{"compound": "amorphous Si3N4 with 4.3 NH2 and 4.3 NH per nm²", "system": "reaction N-H* + AlH3(NMe3) → N-AlH2(NMe3)* + H2 (AlH3(NMe3) = trihydrido(trimethylamine)aluminium), 1.16 nm² cell", "method": "r2SCAN+rVV10", "remark": "one patch of a glass that a learned potential made; the slab has a lower form", "H-H separation at the saddle point (bond formed in the reaction) [Å]": 1.05, "d_TS(Al–N) of the bond formed in the reaction [Å]": 2.02, "N–H separation at the saddle point for the bond that breaks [Å]": 1.32, "Al–H separation at the saddle point for the bond that breaks [Å]": 1.86, "TS imaginary frequency (lower bound) [1/cm]": 1193}
{"compound": "α-cristobalite SiO2(101) at a hydroxyl coverage of 4.9 nm⁻² (one OH per silanol Si)", "system": "reaction O-AlEt2* + H → O-AlEt(CH2CH2)* + H2 (hydrogen abstraction by a radical; following O-H* + AlEt3 → O-AlEt2* + C2H6; the grafted Al is bonded to one O and one OH of the surface), simulation box cross-sectional area: 1.63 nm2", "method": "r2SCAN+rVV10", "H-H distance at the transition state (a bond that the reaction forms) [Å]": 1.00, "saddle-point distance R(C···H) of the bond broken in the reaction [Å]": 1.29, "lower limit of the transition-state imaginary vibrational frequency [1/cm]": 1031}
{"compound": "H/Ge(100)-(2×1) at one H per dimer atom", "system": "reaction Ge-H* + GeH4 → Ge-GeH3* + H2, 1.28 nm² of surface per supercell", "method": "r2SCAN+rVV10", "remark": "other bonds change too", "H-H separation at the saddle point (bond formed in the reaction) [Å]": 0.84, "Ge-Ge separation at the saddle point (bond formed in the reaction) [Å]": 3.82, "shorter of the two scissile germanium–hydrogen bond distances at the transition state [Å]": 2.01, "germanium–hydrogen distance in the transition state for the longer of the two such bonds broken in the reaction [Å]": 2.15, "TS imaginary frequency (lower bound) [1/cm]": 451, "ΔE_ZPE of the transition state with respect to the isolated reactants [eV]": 0.00}
{"compound": "otherwise clean Si(001)-2×1 with one Sn atom at the nearest like top-layer site not bonded to the site", "system": "reaction H* + H* → H2(g) (recombinative desorption) at the two atoms of one dimer (Si-H and Si-H), slab model with a 2.36 nm² lateral cell", "method": "r2SCAN+rVV10", "transition-state interatomic distance of the H–H bond made in the reaction [Å]": 0.99, "transition-state interatomic distance of the Si–H bond broken in the reaction, smaller of two values [Å]": 1.67, "TS bond length of the longer of the two Si–H bonds that are cleaved [Å]": 2.02, "lower limit of the transition-state imaginary frequency [1/cm]": 907}
{"compound": "Si(001)-(2×1)-H surface", "system": "reaction H* + H* → H2(g) (recombinative desorption) with one atom from each of two neighbouring top atoms that aren't dimerised (GeH-H and GeH-H), slab model with a 2.36 nm² lateral cell", "method": "r2SCAN+rVV10", "transition-state interatomic distance of the H–H bond made in the reaction [Å]": 0.77, "transition-state interatomic distance of the Ge–H bond broken in the reaction, smaller of two values [Å]": 2.50, "TS bond length of the longer of the two Ge–H bonds that are cleaved [Å]": 2.55, "lower limit of the transition-state imaginary frequency [1/cm]": 424}
{"compound": "bare tetragonal W2N(001), of the β-Mo2N type", "system": "reaction H2 → H* + H* (on the surface's metal atoms), 1.46 nm² of surface per supercell", "method": "r2SCAN+rVV10", "remark": "the slab has a lower form", "H-H distance at the transition state, for a bond that the reaction breaks [Å]": 1.19, "TS imaginary frequency (lower bound) [1/cm]": 729, "ΔE_ZPE of the transition state with respect to the isolated reactants [eV]": 0.05}
{"compound": "otherwise clean GaN(10-10) surface", "system": "reaction CH3* + H* → CH2* + H2(g) (elimination from an adsorbed fragment; the group's H leaves with the other site's H) at two bonded surface atoms (Ga-CH3 and N-H), slab model with a 1.32 nm² lateral cell", "method": "r2SCAN+rVV10", "transition-state interatomic distance of the H–H bond made in the reaction [Å]": 0.84, "transition-state interatomic distance of the C–H bond broken in the reaction [Å]": 1.79, "transition-state interatomic distance of the N–H bond broken in the reaction [Å]": 1.89, "lower limit of the transition-state imaginary frequency [1/cm]": 605}
{"compound": "H-covered Si0.75Ge0.25(001)-2×1, coherently strained to Si (−1.0% in-plane strain)", "system": "reaction H* + H* → H2(g) (recombinative desorption) at the two atoms of one dimer (Ge-H and Ge-H), slab model with a 2.36 nm² lateral cell", "method": "r2SCAN+rVV10", "remark": "one random arrangement of the alloy", "transition-state interatomic distance of the H–H bond made in the reaction [Å]": 1.04, "transition-state interatomic distance of the Ge–H bond broken in the reaction, smaller of two values [Å]": 1.72, "TS bond length of the longer of the two Ge–H bonds that are cleaved [Å]": 2.02, "lower limit of the transition-state imaginary frequency [1/cm]": 1149}
{"compound": "otherwise clean GaN(10-10), with one In atom in the nearest like top site that isn't bonded to the site", "system": "reaction H* + H* → H2(g) (recombinative desorption) at two bonded surface atoms (Ga-H and N-H), slab model with a 1.32 nm² lateral cell", "method": "r2SCAN+rVV10", "transition-state interatomic distance of the H–H bond made in the reaction [Å]": 0.94, "transition-state interatomic distance of the Ga–H bond broken in the reaction [Å]": 1.90, "transition-state interatomic distance of the N–H bond broken in the reaction [Å]": 1.55, "lower limit of the transition-state imaginary frequency [1/cm]": 1195}
{"compound": "otherwise clean Si(001)-(2×1) with one subsurface As atom directly below the reaction site", "system": "reaction H* + H* → H2(g) (recombinative desorption) at neighbouring atoms of two dimers in one row (Si-H and Si-H), slab model with a 2.36 nm² lateral cell", "method": "r2SCAN+rVV10", "remark": "a bare dimer is flat rather than buckled in some state; its electronic state is in doubt", "transition-state interatomic distance of the H–H bond made in the reaction [Å]": 0.81, "transition-state interatomic distance of the Si–H bond broken in the reaction, smaller of two values [Å]": 2.20, "TS bond length of the longer of the two Si–H bonds that are cleaved [Å]": 2.22, "lower limit of the transition-state imaginary frequency [1/cm]": 213}
{"compound": "H-terminated Ge(110)", "system": "reaction H* + H* → H2(g) (recombinative desorption) at two top atoms that surface each other across a trough (Ge-H and Sn-H), slab model with a 1.36 nm² lateral cell", "method": "r2SCAN+rVV10", "transition-state interatomic distance of the H–H bond made in the reaction [Å]": 0.77, "transition-state interatomic distance of the Ge–H bond broken in the reaction [Å]": 2.30, "transition-state interatomic distance of the Sn–H bond broken in the reaction [Å]": 2.75, "lower limit of the transition-state imaginary frequency [1/cm]": 170}
{"compound": "otherwise adsorbate-free Si(001)-(2×1) capped by one monolayer of Ge", "system": "reaction H* + H* → H2(g) (recombinative desorption) at neighbouring atoms of two dimers in one row (Ge-H and Ge-H), slab model with a 2.36 nm² lateral cell", "method": "r2SCAN+rVV10", "transition-state interatomic distance of the H–H bond made in the reaction [Å]": 1.06, "transition-state interatomic distance of the Ge–H bond broken in the reaction, smaller of two values [Å]": 1.81, "TS bond length of the longer of the two Ge–H bonds that are cleaved [Å]": 1.83, "lower limit of the transition-state imaginary frequency [1/cm]": 1014}
{"compound": "otherwise clean Si(001)-2×1 with one Sb atom at the nearest like top-layer site not bonded to the site", "system": "reaction H* + H* → H2(g) (recombinative desorption) at the two atoms of one dimer (Si-H and Si-H), slab model with a 2.36 nm² lateral cell", "method": "r2SCAN+rVV10", "transition-state interatomic distance of the H–H bond made in the reaction [Å]": 0.97, "transition-state interatomic distance of the Si–H bond broken in the reaction, smaller of two values [Å]": 1.68, "TS bond length of the longer of the two Si–H bonds that are cleaved [Å]": 2.08, "lower limit of the transition-state imaginary frequency [1/cm]": 868}
{"compound": "amorphous Si2N2O surface model with NH2, OH and NH groups at respective areal densities of 1.7, 3.4 and 3.4 nm⁻²", "system": "reaction O-H* + SiH4 → O-SiH3* + H2, 1.18 nm² of surface per supercell", "method": "r2SCAN+rVV10", "remark": "one patch of a glass that a learned potential made; the slab has a lower form", "H-H separation at the saddle point (bond formed in the reaction) [Å]": 1.27, "d_TS(Si–O) of the bond formed in the reaction [Å]": 1.79, "O–H separation at the saddle point for the bond that breaks [Å]": 1.07, "Si–H separation at the saddle point for the bond that breaks [Å]": 1.83, "TS imaginary frequency (lower bound) [1/cm]": 906, "ΔE_ZPE of the transition state with respect to the isolated reactants [eV]": -0.05}
{"compound": "otherwise clean Ge(001)-2×1 with one P atom as the first atom's dimer partner", "system": "reaction H* + H* → H2(g) (recombinative desorption) at neighbouring atoms of two dimers in one row (Ge-H and Ge-H), slab model with a 2.56 nm² lateral cell", "method": "r2SCAN+rVV10", "transition-state interatomic distance of the H–H bond made in the reaction [Å]": 0.94, "transition-state interatomic distance of the Ge–H bond broken in the reaction, smaller of two values [Å]": 1.93, "TS bond length of the longer of the two Ge–H bonds that are cleaved [Å]": 1.93, "lower limit of the transition-state imaginary frequency [1/cm]": 234}
{"compound": "clean (110) surface of NiAl", "system": "reaction H2 → H* + H*, 0.92 nm² of surface per supercell", "method": "r2SCAN+rVV10", "H-H distance at the transition state, for a bond that the reaction breaks [Å]": 1.21, "TS imaginary frequency (lower bound) [1/cm]": 914, "ΔE_ZPE of the transition state with respect to the isolated reactants [eV]": 0.02}
{"compound": "H-covered GaN(0001), with one Al atom in the nearest like top site that isn't bonded to the site", "system": "reaction H* + H* → H2(g) (recombinative desorption) at two neighbouring top atoms (Ga-H and Ga-H), three out of four top-layer atoms carry H, 1.05 nm² simulation cell", "method": "r2SCAN+rVV10", "transition-state interatomic distance of the H–H bond made in the reaction [Å]": 0.78, "transition-state interatomic distance of the Ga–H bond broken in the reaction, smaller of two values [Å]": 2.39, "TS bond length of the longer of the two Ga–H bonds that are cleaved [Å]": 2.43, "lower limit of the transition-state imaginary frequency [1/cm]": 399}
{"compound": "Cu (111), bare", "system": "reaction H2 → H* + H*, 0.88 nm² of surface per supercell", "method": "r2SCAN+rVV10", "H-H distance at the transition state, for a bond that the reaction breaks [Å]": 0.91, "TS imaginary frequency (lower bound) [1/cm]": 392, "ΔE_ZPE of the transition state with respect to the isolated reactants [eV]": 0.00}
{"compound": "H-covered 4H-SiC(0001)", "system": "reaction H* + H* → H2(g) (recombinative desorption) at two neighbouring top atoms (Si-H and Si-H), slab model with a 0.98 nm² lateral cell", "method": "r2SCAN+rVV10", "transition-state interatomic distance of the H–H bond made in the reaction [Å]": 0.76, "transition-state interatomic distance of the Si–H bond broken in the reaction, smaller of two values [Å]": 2.74, "TS bond length of the longer of the two Si–H bonds that are cleaved [Å]": 2.76, "lower limit of the transition-state imaginary frequency [1/cm]": 190}
{"compound": "amorphous Al2O3 surface bearing 7.2 OH groups per nm²", "system": "reaction O-H* + SiH3Me → O-SiH2Me* + H2 (SiH3Me = methylsilane), 1.11 nm² of surface per supercell", "method": "r2SCAN+rVV10", "remark": "one patch of a glass that a learned potential made; other bonds change too; the slab has a lower form", "H-H separation at the saddle point (bond formed in the reaction) [Å]": 1.00, "d_TS(Si–O) of the bond formed in the reaction [Å]": 1.66, "O–H separation at the saddle point for the bond that breaks [Å]": 1.21, "Si–H separation at the saddle point for the bond that breaks [Å]": 1.72, "TS imaginary frequency (lower bound) [1/cm]": 464, "ΔE_ZPE of the transition state with respect to the isolated reactants [eV]": -0.01}
{"compound": "otherwise clean AlN(11-20) surface", "system": "reaction NH3(g) + H* → NH2* + H2(g) (exchange with a surface group; the molecule's H atom bonds to the surface group's H atom, and the rest of the molecule stays on the surface) at a surface Al atom, slab model with a 1.07 nm² lateral cell", "method": "r2SCAN+rVV10", "transition-state interatomic distance of the H–H bond made in the reaction [Å]": 0.90, "transition-state interatomic distance of the N–H bond broken in the reaction [Å]": 1.58, "transition-state interatomic distance of the Al–H bond broken in the reaction [Å]": 1.89, "lower limit of the transition-state imaginary frequency [1/cm]": 555}
{"compound": "otherwise clean Si(001)-2×1 with one P atom at the nearest like top-layer site not bonded to the site", "system": "reaction H* + H* → H2(g) (recombinative desorption) at the two atoms of one dimer (Si-H and Si-H), slab model with a 2.36 nm² lateral cell", "method": "r2SCAN+rVV10", "transition-state interatomic distance of the H–H bond made in the reaction [Å]": 0.97, "transition-state interatomic distance of the Si–H bond broken in the reaction, smaller of two values [Å]": 1.68, "TS bond length of the longer of the two Si–H bonds that are cleaved [Å]": 2.08, "lower limit of the transition-state imaginary frequency [1/cm]": 864}
{"compound": "GaP(001)-2×2:H", "system": "reaction AsH3(g) + H* → AsH2* + H2(g) (exchange with a surface group; the molecule's H atom bonds to the surface group's H atom, and the rest of the molecule stays on the surface) at a surface P atom, one H adsorbed on each dimer, 1.18 nm² slab cell", "method": "r2SCAN+rVV10", "transition-state interatomic distance of the H–H bond made in the reaction [Å]": 0.88, "transition-state interatomic distance of the As–H bond broken in the reaction [Å]": 1.97, "transition-state interatomic distance of the P–H bond broken in the reaction [Å]": 1.94, "lower limit of the transition-state imaginary frequency [1/cm]": 302}
{"compound": "In0.5Ga0.5P(001)-2×2:H", "system": "reaction SiH4(g) + H* → SiH3* + H2(g) (exchange with a surface group; the molecule's H atom bonds to the surface group's H atom, and the rest of the molecule stays on the surface) at a surface P atom, one H adsorbed on each dimer, 1.28 nm² slab cell", "method": "r2SCAN+rVV10", "remark": "one random arrangement of the alloy", "transition-state interatomic distance of the H–H bond made in the reaction [Å]": 0.97, "transition-state interatomic distance of the Si–H bond broken in the reaction [Å]": 1.77, "transition-state interatomic distance of the P–H bond broken in the reaction [Å]": 1.82, "lower limit of the transition-state imaginary frequency [1/cm]": 822}
{"compound": "GaN(0001) with adsorbed H", "system": "reaction H* + H* → H2(g) (recombinative desorption) at two neighbouring top atoms (B-H and Ga-H), three out of four top-layer atoms carry H, 1.05 nm² simulation cell", "method": "r2SCAN+rVV10", "transition-state interatomic distance of the H–H bond made in the reaction [Å]": 0.89, "transition-state interatomic distance of the B–H bond broken in the reaction [Å]": 1.61, "transition-state interatomic distance of the Ga–H bond broken in the reaction [Å]": 2.05, "lower limit of the transition-state imaginary frequency [1/cm]": 555}
{"compound": "H-covered Si(001)-2×1, with one Ga atom as the first atom's partner in its dimer", "system": "reaction H* + H* → H2(g) (recombinative desorption) at neighbouring atoms of two dimers in one row (Si-H and Si-H), no H on Ga, 2.36 nm² cell", "method": "r2SCAN+rVV10", "transition-state interatomic distance of the H–H bond made in the reaction [Å]": 0.80, "transition-state interatomic distance of the Si–H bond broken in the reaction, smaller of two values [Å]": 2.30, "TS bond length of the longer of the two Si–H bonds that are cleaved [Å]": 2.34, "lower limit of the transition-state imaginary frequency [1/cm]": 244}